According to RPBE on rescaled PBEsol geometries, the (223) facet of Pb (metallic lead) (Fm3̄m, #225) (stepped surface with (111) terraces, unreconstructed) (remark: not checked against measurements) has a work function of 3.6 eV. When Pb (Fm-3m) is measured, the work function is 4.04 eV.

According to r²SCAN, brittle cleavage along a (111) sheet of Cu solutes occupying Ag lattice sites in Ag (elemental silver) (Fm3̄m, #225) (Cu at the cleaved surface after relaxation, Cu areal density 3.42 nm⁻², i.e. 1 per 4 in-plane primitive cells, uncharged cell, interlayer spacing 2.37 Å at the cut) has a work function (of the face with Cu) of 4.3 eV.

At the r2SCAN+rVV10 on rescaled PBEsol geometries level, the crystal surface cut parallel to the (6 1̄ 1) plane of NiAl (nickel monoaluminide) (Pm3̄m, #221) (unreconstructed, vicinal to Al-ended (100), third lowest-energy edge termination in PBEsol at midway chemical potentials, whose least coordinated atom is Al with 4 neighbours, with 1 more Al atom per period than the crystal and its terraces would have) (remark: not checked against measurements; run without spin, though a magnetic state lies lower) shows a work function of 4.2 eV.

According to r2SCAN+rVV10, W(110) with 25% of its top-layer atoms replaced by Ru (remark: the added element's arrangement is assumed) has a work function of 4.9 eV.